Q: What does PW91 give for an O_N center (site 3 of 3) in hafnium zirconium nitride Hf3Zr2N5 (C2/m, #12) (x_O = 6.67%)?
A: The mean density of states in a window of roughly ±0.4 eV centred on E_F is 0.318 states/eV per atom.

Q: What does DFT-PBEsol give for an As_Te center (site 4 of 4) in a sheet of tungsten molybdenum telluride WMoTe4 (x_As = 4.17%)?
A: The mean density of states in a window of roughly ±0.4 eV centred on E_F is 0.294 states/eV per atom.

Task: estimate the DFT-PBEsol result for beta-zirconium monosilicide (Cmcm, #63).
Answer: mean density of states in a window of roughly ±0.4 eV centred on E_F 0.325 states/eV per atom

Task: estimate the DFT-r2SCAN result for a N_C center (site 3 of 5) in TaSi4C5 (P3m1, #156) (1 out of 20).
Answer: mean density of states in a window of roughly ±0.4 eV centred on E_F 0.185 states/eV per atom

Task: estimate the DFT-PBE result for a Sb_Sn center (10-fold site) in intermetallic Au2CdHfSn2 (R3m, #160) (1 out of 8).
Answer: mean density of states in a window of roughly ±0.4 eV centred on E_F 0.343 states/eV per atom

Q: What does DFT-PBEsol give for RuFe2Ni3 (P4/mmm)?
A: The mean density of states in a window of roughly ±0.4 eV centred on E_F is 1.052 states/eV per atom, the DOS spin polarization near E_F is -22.07 % and the largest local spin magnetic moment μ_spin is 2.642 μB.

Task: estimate the r2SCAN+rVV10 result for intermetallic RhCo3Ni (Imm2, #44).
Answer: mean density of states in a window of roughly ±0.4 eV centred on E_F 0.926 states/eV per atom, DOS spin polarization near E_F -62.83 % and largest local spin magnetic moment μ_spin 1.950 μB

Q: What does DFT-PBE give for a B_i× center in WN (tungsten mononitride) (P3m1, #156) (biaxially strained by +1% in the (0001) plane, cell of 36 atoms)?
A: The mean density of states in a window of roughly ±0.4 eV centred on E_F is 0.431 states/eV per atom.

Task: estimate the PBE+D3(BJ) result for SrCaMg4 (P63mc) (remark: doubtful).
Answer: mean density of states in a window of roughly ±0.4 eV centred on E_F 0.742 states/eV per atom

Q: What does vdW-DF-cx give for intermetallic BiPd (P6_3/mmc, #194)?
A: The mean density of states in a window of roughly ±0.4 eV centred on E_F is 0.482 states/eV per atom.

Q: What does DFT-PBE give for SrCu2Sb2 (P4/nmm)?
A: The mean density of states in a window of roughly ±0.4 eV centred on E_F is 0.263 states/eV per atom.

Q: What does LDA (VWN) give for a Pb_Al center (next to 2 Ag and 10 Al) in intermetallic AgAl6 (C2/m, #12) (x_Pb = 16.7%)?
A: The mean density of states in a window of roughly ±0.4 eV centred on E_F is 0.396 states/eV per atom.

Task: estimate the DFT (LDA) result for Sn substituting for Ga in InGaBi2 (P-4m2) (12.5% Sn) (remark: doubtful: the k-mesh, or the interpolation on it, may be too coarse).
Answer: mean density of states in a window of roughly ±0.4 eV centred on E_F 0.367 states/eV per atom

Task: estimate the optB88-vdW result for the tungsten aluminum nitride WAlN2 (Cm, #8).
Answer: mean density of states in a window of roughly ±0.4 eV centred on E_F 0.201 states/eV per atom

Task: estimate the r2SCAN+rVV10 result for TaMoSe4 (Cm).
Answer: mean density of states in a window of roughly ±0.4 eV centred on E_F 0.502 states/eV per atom

Q: What does DFT-PBEsol give for the hafnium titanium iridium silicide Hf4Ti3IrSi8 (Pm, #6)?
A: The mean density of states in a window of roughly ±0.4 eV centred on E_F is 0.447 states/eV per atom.

Task: estimate the DFT (LDA) result for Hf3Se4Te2 (P-3m1, #164).
Answer: mean density of states in a window of roughly ±0.4 eV centred on E_F 0.204 states/eV per atom

Task: estimate the RPBE result for rock-salt GeTe (Fm-3m).
Answer: mean density of states in a window of roughly ±0.4 eV centred on E_F 0.156 states/eV per atom

Task: estimate the AM05 result for CuAlSiSe4 (C2) (remark: doubtful).
Answer: mean density of states in a window of roughly ±0.4 eV centred on E_F 0.289 states/eV per atom

Task: estimate the DFT-PBEsol result for a Ta_Ti center in titanium nickel arsenide TiNi3As4 (P-3m1, #164) (1 out of 4).
Answer: mean density of states in a window of roughly ±0.4 eV centred on E_F 0.481 states/eV per atom

Q: What does DFT-PBE give for the zirconium titanium nitride ZrTi7N4 (Amm2, #38)?
A: The mean density of states in a window of roughly ±0.4 eV centred on E_F is 0.534 states/eV per atom.

Task: estimate the AM05 result for intermetallic Th3Al2 (P4/mbm, #127) (remark: doubtful: the cell's symmetry or starting geometry may have kept it from a lower structure).
Answer: mean density of states in a window of roughly ±0.4 eV centred on E_F 1.127 states/eV per atom

Q: What does DFT-r2SCAN give for a Pb_Pt center in intermetallic PtNi3Al4 (C2/m, #12) (1 out of 4)?
A: The mean density of states in a window of roughly ±0.4 eV centred on E_F is 0.335 states/eV per atom.

Task: estimate the vdW-DF-C09 result for TiAlO3 (R3c).
Answer: mean density of states in a window of roughly ±0.4 eV centred on E_F 0.495 states/eV per atom, DOS spin polarization near E_F 92.24 % and largest local spin magnetic moment μ_spin 0.890 μB